First-principles data

We ran r2SCAN on orthorhombic ordered Ta₁.₅Nb₀.₅Au₃ in Amm2 and found that its mean separation ⟨d⟩ between tantalum and its 12 closest neighbors is 2.892 Å.
When Hf3TaRh4 in Cm is calculated with PBEsol, the mean separation ⟨d⟩ between tantalum and its 12 closest neighbors is 2.954 Å and the mean separation ⟨d⟩ between hafnium and its 12 closest neighbors is 2.963 Å.
When monoclinic ordered Ta₀.₅Nb₀.₅Co₅ in C2/m is calculated with r2SCAN, the mean separation ⟨d⟩ between tantalum and its 12 closest neighbors is 2.591 Å and the mean separation ⟨d⟩ between niobium and its 12 closest neighbors is 2.593 Å.
We ran r2SCAN on monoclinic Rh₆Os₃Nb₂Ta in C2/m and found that its mean separation ⟨d⟩ between tantalum and its 12 closest neighbors is 2.742 Å and its mean separation ⟨d⟩ between niobium and its 12 closest neighbors is 2.743 Å.